According to r²SCAN on r²SCAN+rVV10 geometries, a Hf atom (in C12H33HfN4; bonded to 4 N, and to 2 O of the surface) of reacted Hf(NEtMe)4 (turned into C12H33HfN4 (with H from the slab, on O)) on a-SiO2 with OH coverage of 4.1 nm⁻² (θ = 0.69 nm⁻²) (remark: one small patch, and a learned potential made the glass; the surface is metastable, as it has a lower form; other products may be lower) has a Bader charge on Hf in the ground state of 2.42 e, a Q_Bader of Hf (final state, incl. core-hole charge) of 2.42 e and an adsorbate's uptake of Bader electrons in response to core ionisation (overstates the charge transfer) of 0.14.